Compound & Case & Functional & Result & observed \\
\hline
scheelite-type HfGeO$_{4}$ & germanium-site arsenic (AsGe), x_As = 12.5% & DFT (r2SCAN) & net spin moment of the cell 1 μB; largest spin moment on one atom 0.186 μB & - \\
cubic Cu$_{3}$N & copper-site calcium (CaCu), 1-in-24 replacement & hybrid DFT (HSE06) & calculated widest gap near the Fermi level 0.709 eV; calculated gap between filled and empty levels 0.000 eV & undoped Cu3N (Pm-3m): band gap 1.75 eV \\